According to r²SCAN, BaBeSi2O6 (P1) has a calculated smallest direct gap of 6.42 eV.

At the PBE level, La2O4Yb (R-3m) shows a calculated bandgap energy of 0.22 eV.

Experimentally, MgO (Fm-3m) has a density of 3.6 g/cm³ (periclase, specific gravity) and a cohesive energy of 1000 kJ/mol (not a direct heat of vaporisation). At the r2SCAN+rVV10 level, magnesium oxide shows a mass density of 3.63 g/cc, an energy relative to competing phases of -1578 meV atom⁻¹ and a cohesive energy Ec of 5.36 eV atom⁻¹.

According to r2SCAN+rVV10, CoF4Li2 (Cmmm) has a largest atom-resolved magnetic moment of 2.58 Bohr magnetons, a magnetic polarization J of 0.00 T and an energy by which FM order is favored over the best competing order of -1 meV per magnetic atom.